Calculations on a free-standing (110) film of 7 cation layers cut from rock salt (Fm-3m) AlN (bare) with one-shot HSE06 on r²SCAN+rVV10 orbitals and geometries (remark: not checked against measurements) yield a γ_surf (mean of both faces) of 3.5 J/m^2, a ΔE vs. bulk WZ (P63mc) of 1040.4 meV per cation and an energy of the crystal that it was cut from relative to the bulk wurtzite (P63mc) phase of 314.4 meV per cation. Calculations on a 3-atom Rh cluster on Ta(110) (lowest form found, unreacted with the surface) with PBEsol (remark: the same calculation in r2SCAN+rVV10 missed its lab check) yield a per-atom dissociation energy of the supported cluster into isolated adatoms of -0.02 eV, an energy to remove one atom from the cluster as an isolated adatom of 0.06 eV, an energy per atom above the bulk-metal reference of -0.72 eV and a binding energy per atom relative to free atoms (positive = bound) of 7.39 eV. Calculations on a single gas-phase pair of neutral Mg and Ta atoms (lowest electronic state found, spin-unrestricted) with scalar-relativistic PBE0 (remark: unlike r2SCAN's) yield a net number of unpaired electrons at 0.3 Å of 1 and a net number of unpaired electrons at 0.6 Å of 1. With r²SCAN+rVV10, we obtain for Pca2₁ ZrO2 with 9.38% Cd on cation sites, compensated by vacancies on 4.69% of O sites (stress-free, one quasi-random Zr29Cd3O61 cell) (remark: the polar phase is strongly distorted) an ECN(Cd) of 5.9, an average bond length l_av of Cd of 2.303 Å, an ECN(Zr) of 6.4, an average bond length l_av of Zr of 2.135 Å, an ECN(O) of 3.3 and an average bond length l_av of O of 2.143 Å. With rev-vdW-DF2, we obtain for the reaction Ti(CH3CH(CH3)O)4(g) + 3 SiH3Cl(g) → TiSi2(s) + SiHCl3(g) + 4 CH3C(CH3)O(g) + 6 H2(g) (remark: this method missed its lab check, putting depositions too far uphill) a ΔE_el for the reaction of 5.00 eV, a Gibbs free energy change at 200 °C for gaseous reactants and products each at 1 bar of -0.38 eV, a Gibbs free energy change at 300 °C for gaseous reactants and products each at 1 bar of -1.33 eV and a Gibbs free energy change at 400 °C for gaseous reactants and products each at 1 bar of -2.28 eV. With r²SCAN+rVV10, we obtain for one CH4 molecule in hydrogenated amorphous silicon carbonitride (SiCN:H) with 39% H (modelled as Si36N22C28H54) (at one cell's lowest site, centred 2.81 Å from the nearest atom of the undisturbed glass, closest contact H to H 2.33 Å, at rest) (remark: the glass is a bond-switching model) a q_Bader(molecule) of 0.00 e, a maximum bond length in the molecule of 1.093 Å, a max. glass-atom displacement of 0.13 Å and a deformation energy of the glass of 0.00 eV. Calculations on rock-salt-structured MgO with Mg-site Be substitution (2 in 16 f.u.) (one quasi-random cell, (001) film at -1% biaxial strain, space group P1) with PBEsol (remark: not checked against measurements) yield a total-energy difference (strained minus stress-free cell) of 3.1 meV per formula unit and a ⟨σ_∥⟩ (tension positive) of -2.7 GPa. With RPBE-D3//r²SCAN+rVV10, we obtain for atomic F adsorbed on hydroxylated hexagonal La2O3(0001), with 10.0 OH per nm² (coverage 0.83 per nm²) (remark: not checked against measurements; one of several forms of this termination; the surface is metastable, as it has a lower form) an adsorbate binding energy E_b (more negative = stronger binding) of -3.14 eV and an E_ad referenced to 0.5 F2 of -2.16 eV.